Within scalar-relativistic r2SCAN, a pair of neutral Co and Kr atoms in vacuum (lowest-lying state found, rV(r)/(Z_1Z_2) in atomic units) (remark: not checked against measurements; r2SCAN's free Co atom has a configuration that isn't the lowest in CCSD(T)) is found to have a screening function (0.9 Å apart) of 0.0113, a screening function (1 Å apart) of 0.00771, a screening function (1.1 Å apart) of 0.00534, a screening function (1.2 Å apart) of 0.00374, a screening function (1.3 Å apart) of 0.00263 and a screening function (1.4 Å apart) of 0.00182.
Within scalar-relativistic r2SCAN, a pair of neutral He and Fe atoms in vacuum (lowest-lying state found, rV(r)/(Z_1Z_2) in atomic units) (remark: not checked against measurements) is found to have a screening function (0.25 Å apart) of 0.252, a screening function (0.3 Å apart) of 0.197, a screening function (0.35 Å apart) of 0.155, a screening function (0.4 Å apart) of 0.123, a screening function (0.45 Å apart) of 0.0990 and a screening function (0.5 Å apart) of 0.0808.
Within scalar-relativistic r2SCAN, a pair of neutral O and Bi atoms in vacuum (lowest-lying state found, rV(r)/(Z_1Z_2) in atomic units) (remark: not checked against measurements; lacks spin-orbit coupling, which matters here) is found to have a screening function (1.5 Å apart) of 0.000346, a screening function (1.6 Å apart) of -0.000149 and a screening function (1.8 Å apart) of -0.000637.
Within scalar-relativistic r2SCAN, an isolated pair of neutral Cu and Ru atoms (lowest electronic state found, the interaction energy over the bare nuclei's repulsion) (remark: not checked against measurements) is found to have a screening function (0.3 Å apart) of 0.133, a screening function (0.35 Å apart) of 0.104, a screening function (0.4 Å apart) of 0.0822, a screening function (0.45 Å apart) of 0.0661, a screening function (0.5 Å apart) of 0.0540 and a screening function (0.6 Å apart) of 0.0341.
a pair of neutral Pt and Bi atoms in vacuum (lowest-lying state found, rV(r)/(Z_1Z_2) in atomic units) was studied in scalar-relativistic r2SCAN (remark: not checked against measurements; lacks spin-orbit coupling, which matters here), where its screening function (2 Å apart) equals 6.86e-06, its screening function (2.2 Å apart) equals -5.72e-05 and its screening function (2.4 Å apart) equals -7.83e-05.
Within scalar-relativistic r2SCAN, a pair of neutral B and Ge atoms in vacuum (lowest-lying state found, rV(r)/(Z_1Z_2) in atomic units) (remark: not checked against measurements) is found to have a screening function (0.35 Å apart) of 0.141, a screening function (0.4 Å apart) of 0.116, a screening function (0.45 Å apart) of 0.0950, a screening function (0.5 Å apart) of 0.0769, a screening function (0.6 Å apart) of 0.0507 and a screening function (0.7 Å apart) of 0.0346.
Within scalar-relativistic r2SCAN, a pair of neutral Ti and Xe atoms in vacuum (lowest-lying state found, rV(r)/(Z_1Z_2) in atomic units) (remark: not checked against measurements; r2SCAN's free Ti atom has a configuration that isn't the lowest in CCSD(T)) is found to have a screening function (2.8 Å apart) of 1.98e-05 and a screening function (3 Å apart) of 2.02e-06.
Within scalar-relativistic r2SCAN, a pair of neutral Sc and Sb atoms in vacuum (lowest-lying state found, rV(r)/(Z_1Z_2) in atomic units) (remark: not checked against measurements) is found to have a screening function (0.25 Å apart) of 0.178, a screening function (0.3 Å apart) of 0.139, a screening function (0.35 Å apart) of 0.109, a screening function (0.4 Å apart) of 0.0875, a screening function (0.45 Å apart) of 0.0715 and a screening function (0.5 Å apart) of 0.0593.
Within scalar-relativistic r2SCAN, a pair of neutral He and Li atoms in vacuum (lowest-lying state found, rV(r)/(Z_1Z_2) in atomic units) (remark: not checked against measurements) is found to have a screening function (2 Å apart) of 0.00564, a screening function (2.2 Å apart) of 0.00494, a screening function (2.4 Å apart) of 0.00422, a screening function (2.6 Å apart) of 0.00345, a screening function (2.8 Å apart) of 0.00270 and a screening function (3 Å apart) of 0.00205.
Within scalar-relativistic r2SCAN, a pair of neutral O and Pd atoms in vacuum (lowest-lying state found, rV(r)/(Z_1Z_2) in atomic units) (remark: not checked against measurements) is found to have a screening function (0.2 Å apart) of 0.264, a screening function (0.25 Å apart) of 0.205, a screening function (0.3 Å apart) of 0.160, a screening function (0.35 Å apart) of 0.128, a screening function (0.4 Å apart) of 0.104 and a screening function (0.45 Å apart) of 0.0853.
an isolated pair of neutral Ge and Se atoms (lowest electronic state found, the interaction energy over the bare nuclei's repulsion) was studied in scalar-relativistic r2SCAN (remark: not checked against measurements), where its screening function (0.25 Å apart) equals 0.176, its screening function (0.3 Å apart) equals 0.137, its screening function (0.35 Å apart) equals 0.106, its screening function (0.4 Å apart) equals 0.0844, its screening function (0.45 Å apart) equals 0.0681 and its screening function (0.5 Å apart) equals 0.0550.
Within scalar-relativistic r2SCAN, a pair of neutral Na and Mo atoms in vacuum (lowest-lying state found, rV(r)/(Z_1Z_2) in atomic units) (remark: not checked against measurements) is found to have a screening function (0.2 Å apart) of 0.262, a screening function (0.25 Å apart) of 0.202, a screening function (0.3 Å apart) of 0.158, a screening function (0.35 Å apart) of 0.126, a screening function (0.4 Å apart) of 0.103 and a screening function (0.45 Å apart) of 0.0854.
Within scalar-relativistic r2SCAN, a pair of neutral As and Bi atoms in vacuum (lowest-lying state found, rV(r)/(Z_1Z_2) in atomic units) (remark: not checked against measurements) is found to have a screening function (0.8 Å apart) of 0.0126, a screening function (0.9 Å apart) of 0.00870 and a screening function (1 Å apart) of 0.00602.
Within scalar-relativistic r2SCAN, a pair of neutral Br and Ta atoms in vacuum (lowest-lying state found, rV(r)/(Z_1Z_2) in atomic units) (remark: not checked against measurements) is found to have a screening function (0.8 Å apart) of 0.0113, a screening function (0.9 Å apart) of 0.00786 and a screening function (1 Å apart) of 0.00552.
an isolated pair of neutral K and Te atoms (lowest electronic state found, the interaction energy over the bare nuclei's repulsion) was studied in scalar-relativistic r2SCAN (remark: not checked against measurements), where its screening function (0.6 Å apart) equals 0.0429, its screening function (0.7 Å apart) equals 0.0298, its screening function (0.8 Å apart) equals 0.0216, its screening function (0.9 Å apart) equals 0.0162, its screening function (1 Å apart) equals 0.0123 and its screening function (1.1 Å apart) equals 0.00940.
a pair of neutral Zr and Rh atoms in vacuum (lowest-lying state found, rV(r)/(Z_1Z_2) in atomic units) was studied in scalar-relativistic r2SCAN (remark: not checked against measurements; r2SCAN's free Zr atom has a configuration that isn't the lowest in CCSD(T)), where its screening function (1.6 Å apart) equals 0.000169, its screening function (1.8 Å apart) equals -0.000221 and its screening function (2 Å apart) equals -0.000372.
Within scalar-relativistic r2SCAN, a pair of neutral Al and Ba atoms in vacuum (lowest-lying state found, rV(r)/(Z_1Z_2) in atomic units) (remark: not checked against measurements) is found to have a screening function (1.2 Å apart) of 0.00815, a screening function (1.3 Å apart) of 0.00629, a screening function (1.4 Å apart) of 0.00474, a screening function (1.5 Å apart) of 0.00354, a screening function (1.6 Å apart) of 0.00261 and a screening function (1.8 Å apart) of 0.00138.
Within scalar-relativistic r2SCAN, a pair of neutral He and Mn atoms in vacuum (lowest-lying state found, rV(r)/(Z_1Z_2) in atomic units) (remark: not checked against measurements) is found to have a screening function (1.2 Å apart) of 0.00947, a screening function (1.3 Å apart) of 0.00697, a screening function (1.4 Å apart) of 0.00529, a screening function (1.5 Å apart) of 0.00415, a screening function (1.6 Å apart) of 0.00337 and a screening function (1.8 Å apart) of 0.00242.
a pair of neutral O and Ne atoms in vacuum (lowest-lying state found, rV(r)/(Z_1Z_2) in atomic units) was studied in scalar-relativistic r2SCAN (remark: not checked against measurements), where its screening function (0.7 Å apart) equals 0.0398, its screening function (0.8 Å apart) equals 0.0262, its screening function (0.9 Å apart) equals 0.0176, its screening function (1 Å apart) equals 0.0122, its screening function (1.1 Å apart) equals 0.00882 and its screening function (1.2 Å apart) equals 0.00667.
an isolated pair of neutral H and Ca atoms (lowest electronic state found, the interaction energy over the bare nuclei's repulsion) was studied in scalar-relativistic r2SCAN (remark: not checked against measurements), where its screening function (1.2 Å apart) equals 0.00975, its screening function (1.3 Å apart) equals 0.00378, its screening function (1.4 Å apart) equals -0.00124 and its screening function (1.5 Å apart) equals -0.00537.
a pair of neutral He and Nb atoms in vacuum (lowest-lying state found, rV(r)/(Z_1Z_2) in atomic units) was studied in scalar-relativistic r2SCAN (remark: not checked against measurements), where its screening function (0.3 Å apart) equals 0.189, its screening function (0.35 Å apart) equals 0.158, its screening function (0.4 Å apart) equals 0.132, its screening function (0.45 Å apart) equals 0.109, its screening function (0.5 Å apart) equals 0.0903 and its screening function (0.6 Å apart) equals 0.0625.
a pair of neutral O and Ca atoms in vacuum (lowest-lying state found, rV(r)/(Z_1Z_2) in atomic units) was studied in scalar-relativistic r2SCAN (remark: not checked against measurements), where its screening function (0.1 Å apart) equals 0.508, its screening function (0.125 Å apart) equals 0.446, its screening function (0.15 Å apart) equals 0.394, its screening function (0.2 Å apart) equals 0.308, its screening function (0.25 Å apart) equals 0.242 and its screening function (0.3 Å apart) equals 0.192.
Within scalar-relativistic r2SCAN, a pair of neutral Ca and Tc atoms in vacuum (lowest-lying state found, rV(r)/(Z_1Z_2) in atomic units) (remark: not checked against measurements) is found to have a screening function (0.6 Å apart) of 0.0421, a screening function (0.7 Å apart) of 0.0294 and a screening function (0.8 Å apart) of 0.0198.
Within scalar-relativistic r2SCAN, a pair of neutral Ar and Zn atoms in vacuum (lowest-lying state found, rV(r)/(Z_1Z_2) in atomic units) (remark: not checked against measurements) is found to have a screening function (1.8 Å apart) of 0.000943, a screening function (2 Å apart) of 0.000572, a screening function (2.2 Å apart) of 0.000357, a screening function (2.4 Å apart) of 0.000224, a screening function (2.6 Å apart) of 0.000139 and a screening function (2.8 Å apart) of 8.43e-05.